DFT results

With r2SCAN, we obtain for orthorhombic YGeSi (No. 63) a real part ε_1 of the complex permittivity for 633 nm light of -2.9 and an absorptive part ε_2 of the complex permittivity for 633 nm light of 15.
Calculations on CuGe2SiAs4 (Fmm2) with r2SCAN yield a g(E_F) of 0.24 per eV per atom.
With r2SCAN, we obtain for KIn2F7 (Immm) an electron density-of-states effective mass of 0.50 m_e, an electron effective density of states (Nc) at room temperature of 8.9e+18 cm⁻³, a spacing of the two lowest CBs of 2.92 eV, a hole effective mass m_h* of 7.4 m_e, an effective hole mass for density of states calculations of 18 m_e and an effective DOS N_v (T = 300 K) of 1.8e+21 cm⁻³.
Calculations on tetragonal CaRuSi (No. 129) with r2SCAN yield an interband ε_2 at 3 eV of 9.4 and an interband ε_2 at 5 eV of 7.6.
With HSE06, we obtain for trigonal Cs3TlCo2F8 (No. 164) a maximum absolute local magnetic moment on Co (atomic-sphere integration) of 2.50 Bohr magnetons.
Calculations on orthorhombic Sr2ZrO4 (No. 55) with r2SCAN yield a mean net atomic charge of Sr from Bader analysis of 1.57 e, a mean net atomic charge of Zr from Bader analysis of 2.62 e and a mean net atomic charge of O from Bader analysis of -1.44 e.
With r2SCAN, we obtain for rhombohedral Y4Mg (No. 166) an interband ε_2 at 0.5 eV of 49, an interband ε_2 at 0.75 eV of 33, an interband ε_2 at 1 eV of 30, an interband ε_2 at 1.25 eV of 29, an interband ε_2 at 1.5 eV of 23 and an interband ε_2 at 2 eV of 18.
With r2SCAN, we obtain for tetragonal Ta4Mn (No. 87) a heat of formation of 0.00 eV atom⁻¹.
Calculations on monoclinic Pd2Cu4Au3 (No. 12) with r2SCAN yield a ρλ product along the least favorable axis of 11.0 ×10⁻¹⁶ Ω m².
Calculations on orthorhombic Ti6VRu5 (No. 71) with r2SCAN yield a ⟨V_Bader⟩(Ti) of 9.5 Å3, a ⟨V_Bader⟩(V) of 13.5 Å3 and a ⟨V_Bader⟩(Ru) of 20.9 Å3.
Calculations on monoclinic Ca2Te3O8 (No. 15) with r2SCAN yield a C44 of 17.3 GPa, a C55 of 21.2 GPa, a C66 of 15.2 GPa, a C15 of 4.2 GPa, a C25 of 11.5 GPa and a C35 of -12.0 GPa.
Calculations on trigonal CeHIBr (No. 164) with r2SCAN+rVV10 yield an E_above_hull of 0.0 meV/atom, an E_coh of 3.98 eV atom⁻¹, a crystal density of 5.39 g/cc and a formation energy with SOC of -1.571 eV atom⁻¹.
With r2SCAN, we obtain for monoclinic Y5As2O10Cl (No. 12) a number of 2p electrons per oxygen atom in filled states of 4.9, a centroid of the occupied O 2p PDOS (E_VBM = 0) of -2.79 eV, a number of 3p electrons per chlorine atom in filled states of 5.5 and a centroid of the occupied Cl 3p PDOS (E_VBM = 0) of -2.24 eV.
With r2SCAN, we obtain for Sr3Pt2Sn4 (C2/m) an interband ε_2 at 3 eV of 14 and an interband ε_2 at 5 eV of 6.3.
With r2SCAN, we obtain for monoclinic NaZn(BH4)3 (No. 14) a C46 of 1.8 GPa.
Calculations on cubic Cs2KScF6 (No. 225) with r2SCAN yield a m_e* of 12.00 m_e.